* bare W(110), reaction C3H7O* → C3H6 + OH* at a full inhibitor layer of isopropanol (bound by iPrOH → C3H7O* + ½ H2; 4.0 per nm²), 1.48 nm² cell: r²SCAN+rVV10 (remark: this method missed its lab check on layers' densities and losses) activation energy (E_act) 0.96 eV, highest barrier measured from an on-path minimum 1.10 eV, ΔE_r (products adsorbed on the surface) 0.32 eV, ΔE_r (gaseous product desorbed) 0.76 eV, desorption energy of the gaseous by-product 0.45 eV
* amorphous MoO3 with 4.1 OH per nm² (a model of molybdenum's native oxide), bis(ethylcyclopentadienyl)ruthenium adsorbed on a full inhibitor layer of 3-hexyne (bound by hexyne + H* → C6H11*; 2.7 per nm²), 1.46 nm² cell: HSE06-D3(BJ)//r²SCAN+rVV10 (remark: not checked against measurements; one patch of a glass that a learned potential made) adsorption energy for molecular (undissociated) adsorption, negative if favorable -0.68 eV
* TiN(111) surface with 1 ML of F at the lattice positions of the next N layer, reaction MoOCl4 → MoCl4* + O* (in which further bonds part too), 0.93 nm² periodic slab model: r²SCAN+rVV10 (remark: this method missed its lab check on barriers; a structure isn't fully relaxed; includes a rearrangement of the surface; its electronic state is in doubt; other bonds change too; the path was followed in a higher electronic state; the saddle may be that of another motion) activation barrier from the adsorbed state 0.27 eV
* amorphous Al2O3 with 7.2 OH per nm², reaction O-H* + WF6 → O-WF5* + HF at a full inhibitor layer of (dimethylamino)trimethylsilane (bound by SiMe3(NMe2) + H* → SiC3H9* + C2H7N; 2.7 per nm²), 1.11 nm² cell, gas at 10 Pa: transition-state theory on HSE06-D3(BJ)//r²SCAN+rVV10 (remark: not checked against measurements; one patch of a glass that a learned potential made; the slab has a lower form; with estimated vibrations) base-10 logarithm of the per-site net rate in s⁻¹ at 250 °C, assuming no competing reactions -12.6, base-10 logarithm of the per-site net rate in s⁻¹ at 400 °C, assuming no competing reactions -9.9, base-10 logarithm of the per-site net rate in s⁻¹ at 550 °C, assuming no competing reactions -8.2
* amorphous HfO2 with 6.7×10¹⁴ OH/cm², reaction HfCl4 → HfCl3* + Cl* at a full inhibitor layer of phenylphosphonic acid (bound by PhPO3H2 + OH* → PC6H5O3* + H* + H2O; 3.3 per nm²), less one molecule per cell,, 1.19 nm² periodic slab model: ωB97M-V//r²SCAN+rVV10 (remark: not checked against measurements; in the adsorbed product the ligand only bridges to the surface; one patch of a glass that a learned potential made) ΔE, separated reactants → adsorbed products -1.38 eV
* hydroxylated wurtzite ZnO(0001), with 5.6 bridging OH per nm², reaction MoCl5 → MoCl4* + Cl* at a full inhibitor layer of aniline (bound by aniline + OH* → C6H6N* + H2O; 4.9 per nm²), 1.44 nm² cell, gas at 10 Pa: transition-state theory on HSE06-D3(BJ)//r²SCAN+rVV10 (remark: not checked against measurements; a structure isn't fully relaxed; from a constrained structure, not a true saddle; the adsorbed precursor is ionized, so this holds only at about one per cell; the polar slab has an unscreened field; with estimated vibrations) log10 of the rate constant from the adsorbed state in s⁻¹ at 400 °C -43.1
* amorphous SiO2 with 4.1×10¹⁴ OH/cm², reaction AlHMe2 → AlC2H6* + H* (AlHMe2 = hydridodimethylaluminium), 1.45 nm² periodic slab model: ωB97M-V//r²SCAN+rVV10 (remark: r2SCAN+rVV10 missed its lab check on barriers; one patch of a glass that a learned potential made; the slab has a lower form) activation barrier from the adsorbed state 1.09 eV, energy of the transition state with respect to the separated reactants -0.17 eV
* clean Ru(0001) surface, (cyclopentadienyl)tris(dimethylamido)hafnium adsorbed on a full inhibitor layer of (dimethylamino)dimethyl(octyl)silane (bound by SiMe2(nOct)(NMe2) → SiC12H28N* + ½ H2; 1.9 per nm²), less one molecule per cell,, 1.57 nm² periodic slab, gas held at 10 Pa: transition-state theory on r²SCAN+rVV10 (remark: not checked against measurements; a better pose may have been missed; the inhibitors move aside, over an unknown barrier; the reference layer relaxed to a lower form; with estimated vibrations) log10 of the equilibrium fractional coverage by the intact molecule at 250 °C, ignoring reactions -2.2
* bare Cu(111), reaction HfCl4 → HfCl3* + Cl* at a full inhibitor layer of 1-hexene (bound by BuCHCH2 → C6H11* + ½ H2; 2.7 per nm²), less one molecule per cell,, 1.48 nm² cell, gas at 10 Pa: transition-state theory on rev-vdW-DF2//r²SCAN+rVV10 (remark: not checked against measurements; the inhibitors move aside, over an unknown barrier; the product can fall back, so it assumes a further step that takes 1 s; with estimated vibrations) base-10 logarithm of the per-site net rate in s⁻¹ at 150 °C, assuming no competing reactions -2.1, base-10 logarithm of the per-site net rate in s⁻¹ at 250 °C, assuming no competing reactions -3.6, base-10 logarithm of the per-site net rate in s⁻¹ at 350 °C, assuming no competing reactions -4.9